DFT results

We ran r2SCAN+SOC on the Sb<sub>Bi</sub> defect in As<sub>3</sub>BiGa<sub>4</sub> (No. 215) (1 in every 4 substituted) and found that its substitution energy is -0.71 eV.

When the Cu<sub>Ni</sub> defect in InNiSn (No. 216) (1 in every 8 substituted) is calculated with HSE06 (remark: doubtful: it includes the strain energy of another functional's geometry), the substitution energy is 0.69 eV.

When the Na<sub>Al</sub> defect (site 1 of 2) in monocalcium aluminate (No. 11) (1 in every 8 substituted) is calculated with rev-vdW-DF2 (remark: doubtful: it includes the strain energy of another functional's geometry), the substitution energy is 8.33 eV.

When the Ni<sub>Zn</sub> defect in Ag<sub>5</sub>SbZn (No. 123) (1 in every 4 substituted) is calculated with r²SCAN, the substitution energy is 1.01 eV.

We ran r²SCAN on the S<sub>P</sub> defect (site 1 of 2) in PSr (No. 189) (1 in every 18 substituted) and found that its substitution energy is -0.61 eV.

We ran GGA-PBEsol on the P<sub>Se</sub> defect (next to 4 Cu) in ordered Cu<sub>2</sub>Te<sub>0.5</sub>Se<sub>2.5</sub> (No. 59) (1 in every 20 substituted) and found that its substitution energy is 0.58 eV.

When the Se<sub>O</sub> defect (site 3 of 3) in InNa<sub>3</sub>O<sub>8</sub>P<sub>2</sub> (No. 12) (1 in every 24 substituted) is calculated with MACE-MPA-0+D3(BJ) (machine-learned potential), the substitution energy is 4.19 eV.

When the S<sub>I</sub> defect in antimony selenoiodide (No. 14) (1 in every 12 substituted) is calculated with r2SCAN+D4 (remark: doubtful: it includes the strain energy of another functional's geometry), the substitution energy is 1.50 eV.

When S substituting for O (3-fold site) in Mg3V2O8 (R-3m) (1 in 32) is calculated with GGA-PBEsol, the substitution energy is 3.53 eV.

We ran r2SCAN+SOC on the Ta<sub>Pt</sub> defect in L1₂-ordered AgPt<sub>3</sub> (1 in every 24 substituted) and found that its substitution energy is -2.27 eV.

When the Ag<sub>Ni</sub> defect (next to 2 Co, 8 Fe and 2 Ni) in CoFe<sub>4</sub>Ni<sub>3</sub> (No. 139) (1 in every 12 substituted) is calculated with GAM (remark: doubtful: it includes the strain energy of another functional's geometry), the substitution energy is 1.62 eV.

We ran LDA on the Sn<sub>Ga</sub> defect in CGa<sub>2</sub>Mo<sub>2</sub> (No. 194) (1 in every 16 substituted) (remark: doubtful: it includes the strain energy of another functional's geometry) and found that its substitution energy is 0.33 eV.

We ran LDA on W substituting for Cu in L12 AuCu3 (Pm-3m) (1 in 24) (remark: doubtful: it includes the strain energy of another functional's geometry) and found that its substitution energy is 2.18 eV.

We ran LDA on V substituting for Cr (12-fold site) in Cr23C6 (Fm-3m) (1 in 23) (remark: doubtful: it includes the strain energy of another functional's geometry) and found that its substitution energy is -0.21 eV.

When the N<sub>C</sub> defect in C<sub>2</sub>Ta<sub>3</sub>Zn (No. 194) (1 in every 16 substituted) is calculated with SevenNet-0 (machine-learned potential), the substitution energy is -0.74 eV.

We ran MS-B86bl on the Au<sub>Nb</sub> defect in A15 triniobium aluminide (No. 223) (1 in every 24 substituted) (remark: doubtful: it includes the strain energy of another functional's geometry) and found that its substitution energy is -0.84 eV.